Calculated properties

hydroxylated α-Al2O3(0001) slab bearing 15.3 bridging OH per square nanometer of surface, band of the antisymmetric C-H stretch of CH3 bonded to N (the lower in wavenumber of 2 such; 2 modes per cell) at the reacting site before the step O-H* + O-SiMe2(NMe2)* → (O)2SiMe2* + HNMe2 (earlier: SiMe2(NMe2)2 binds at O-H and loses NMe2 as HNMe2), 1.4 nm² supercell | DFT (PBEsol) (remark: not checked against measurements; rough, from few k-points) | infrared intensity per cell, sum of the two in-plane polarizations 380 km/mol
amorphous Ga-Zn oxide (Ga:Zn = 1:2), Ga atom (bonded to 4 O; to 5 O without the defect; 2.11 Å from the defect) at an O vacancy (charge +2; the missing O was bonded to 1 Ga and 3 Zn; nearest metals Ga at 2.1 Å, Zn at 2.4 Å, Zn at 2.4 Å, Zn at 2.6 Å and Zn at 3.3 Å) | r2SCAN meta-GGA (remark: such values missed their lab check; a learned potential made the glass; includes a lasting rearrangement of the glass) | ⁷¹Ga QCC (C_Q) 22.8 MHz | EFG tensor asymmetry 0.52
tetragonal niobium trialuminide (NbAl3) [No. 139], Mn atom occupying a Nb lattice site (MnNb) | RPBE on r2SCAN geometries (remark: not checked against measurements) | solution energy of Mn relative to bulk Mn and bulk Nb 1.12 eV
B_i point defect near the interface of a-Al2O3 on a-InGa3Zn2O8, 1.4 Å into the amorphous InGa3Zn2O8 from interface 2, bonded to 4 O at charge +3, bonded to 1 Ga + 2 O at charge +1 | r2SCAN meta-GGA (remark: one site in one model; shallow levels aren't counted; includes a wider rearrangement of the stack; its depth differs with its charge) | stable charge state q for any E_F in the a-InGa3Zn2O8 gap 3 e
indium zinc oxide (amorphous, 5 In per 1 Zn), In atom (bonded to 5 O; 2.86 Å from the defect) at an O vacancy holding two H (charge +2; as one H on metal and a hydroxyl; the missing O was bonded to 3 In; nearest metals In at 2.0 Å, In at 2.3 Å, In at 2.7 Å, Zn at 2.8 Å and In at 3.5 Å) | HSE06 on r2SCAN geometries (remark: such values missed their lab check, which had only other elements; a learned potential made the glass) | nuclear quadrupole interaction constant C_Q(¹¹⁵In) 214 MHz
4H-SiC(11-20) with all other surface sites terminated by H, reaction SiH3CH3(g) → SiH2CH3* + H* (dissociative adsorption; SiH2CH3 goes to the C atom and H to the Si atom) at two bonded surface atoms (bare Si and bare C), 1.07 nm² surface cell | r2SCAN+rVV10 | TS bond length of the new Si-C bond 2.77 Å | TS bond length of the new H-Si bond 1.68 Å | saddle-point distance R(Si···H) of the bond broken in the reaction 1.63 Å
α-cristobalite SiO2(101) with 4.9 single silanols per nm², band of the antisymmetric Ge-O stretch of OH bonded to Ge (one mode per cell) at the reacting site before the step Ge-O-H* + HfCl4 → Ge-O-HfCl3* + HCl (earlier: GeCl4 binds at O-H and loses Cl as HCl, then H2O replaces the grafted group's Cl with OH, releasing HCl (three times)), 1.6 nm² cell | rev-vdW-DF2 (remark: such values missed their lab check in r2SCAN+rVV10) | harmonic wavenumber 747 1/cm
SiO2 on 4H-SiC(1-100), C atom (bonded to 3 Si at 1.79 to 1.80 Å; 1.7 Å from the defect's centre; 0.4 Å into the 4H-SiC from the interface) at interstitial H (charge -1; 1.2 Å into the amorphous SiO2 from the interface) in a stack | r2SCAN ΔSCF on HSE06 geometries (remark: atoms' shifts narrowly missed their lab check; one small model of the interface; its carriers may lie in a trap of the stack's own; the H stays a proton, with its electrons on the stack's own atoms) | ΔE_B(C 1s) relative to the same atom in the defect-free system -3.64 eV
oxidative attack of CH3C(O)OOH on the Si–H bond of the SiGe model cluster SiH(GeH3)(OH)-H in aqueous solution, with 3 extra explicit solvent waters and 1 molar etchant, an alternative (concerted oxidation) to the lowest-lying pathway found | ωB97M-V/SMD//B3LYP-D4 (remark: this method missed its lab check; probably too high, as this functional overestimates saddles with a long O-O bond) | overall free-energy barrier ΔG‡ (25 °C, largest climb from the reactants or any earlier minimum) 133.4 kJ mol⁻¹
indium zinc oxide (amorphous, 1 In per 2 Zn), O atom (bonded to 2 In and 2 Zn; 3.13 Å from the defect) at an O vacancy holding one H (charge +1; as H on metal; the missing O was bonded to 4 Zn; nearest metals Zn at 1.9 Å, Zn at 1.9 Å, Zn at 2.4 Å, Zn at 3.1 Å and Zn at 3.2 Å) | LAK on r2SCAN geometries (remark: such values missed their lab check; a learned potential made the glass) | ¹⁷O quadrupolar coupling constant C_Q -3.02 MHz
reaction H2O2* → 2 OH* on Ir(111) precovered with 1.9 (MeCp) per nm², 1.61 nm² surface supercell | harmonic transition-state theory on r2SCAN+rVV10//rev-vdW-DF2 (remark: the same calculation in rev-vdW-DF2 missed its lab check on clean surfaces' barriers; any barrier to entering the layer is left out; no saddle was found on the path) | log10 of the reactive sticking probability at 300 °C, assuming no blocking by the layer 0.0
InGaZnO4 [P2/m], Mg on Zn's site next to a vacancy of Zn, with its cations ordered, net spin 1 μB at charge +1 and 0 μB at charge 0 | HSE06 hybrid DFT (remark: one charge is never the lowest (negative U); such barriers missed their lab check, and real ones can be far lower) | classical electron trapping barrier from configuration-coordinate potential energy curves, defect charge +1 before capture 0.00 eV | electron capture barrier from Marcus theory (initial charge state +1) 0.02 eV | classical hole capture barrier at charge 0 from the configuration coordinate diagram 0.00 eV | Marcus activation energy for hole capture by the defect in charge state 0 0.00 eV
gas-phase DEA of GaCl2(hfac) releasing the hfac⁻ anion and neutral GaCl2, hfac: hexafluoroacetylacetonato | PBE0-D3(BJ)//ωB97X-D3(BJ) (remark: not checked against measurements) | reaction threshold energy from thermochemistry at 0 K 0.31 eV
zinc-blende InP [F-43m], Sb on In's site, net spin 0 μB at charge +2 and 1 μB at charge +1 | HISS (remark: such barriers missed their lab check, and real ones can be far lower) | electron capture barrier from Marcus theory (initial charge state +2) 0.09 eV | classical hole capture barrier at charge +1 from the configuration coordinate diagram 0.61 eV | Marcus activation energy for hole capture by the defect in charge state +1 0.50 eV
gaseous LaCl3(PMe3), name: trichloro(trimethylphosphine)lanthanum | ωB97X-D3(BJ) | central atom–ligand distance d(La–Cl) 2.628 Å | La–P separation 2.916 Å | Cl–La–Cl angle 119 degrees | θ_min(Cl–La–P) 83 degrees | largest chlorine–lanthanum–phosphorus bond angle 85 degrees
wurtzite AlN with B on 8.33% of the cation sites and Y on 8.33% of the cation sites, stress-free, one quasi-random Al40B4Y4N48 cell, uniform polarization reversal through the layered hexagonal structure | DFT-LDA (remark: not checked against measurements) | energy barrier for polarization reversal 239.4 meV per formula unit | E_reversed − E_initial (dopants fixed in place) -9.2 meV per formula unit